Formula; System; Method; Remark; Vertical level above valence band of InP (charge +3 to +2) [eV]; Relaxation energy after the vertical transition (charge +3 to +2) [eV]; Vertical level above valence band of InP (charge +2 to +3) [eV]; Relaxation energy after the vertical transition (charge +2 to +3) [eV]; Mass-weighted displacement ΔQ between the charge states (+3/+2) [amu^½ Å]
a P vacancy near the interface of HfO2 on In-terminated InP(001); 8.0 Å into the InP from interface 1, the upper cation-terminated (001) face of InP against HfO2, at a site bonded to 4 In; HSE06; "one site in one model; a metastable level; not converged with the cell's size; this method missed its lab check"; 0.99; 0.55; -0.23; 0.68; 7.7